Simulation summary

At the HSE06 level, gallium on the silicon site near the interface of Si3N4 on polar-face Al0.25Ga0.75N (2.8 Å into the amorphous Si3N4 from interface 2, the N face, (000-1), of Al0.25Ga0.75N against Si3N4, at a site bonded to 4 N) (remark: one site in one model; involves a charge at which the stack's own anions bond to each other; not converged with the cell's size; this method missed its lab check) shows a transition level above valence band of Al0.25Ga0.75N (+1/-1) of 1.84 eV, a transition level below conduction band of Al0.25Ga0.75N (+1/-1) of 1.88 eV, a transition level above valence band of amorphous Si3N4 (+1/-1) of 1.24 eV and a transition level below conduction band of amorphous Si3N4 (+1/-1) of 3.21 eV.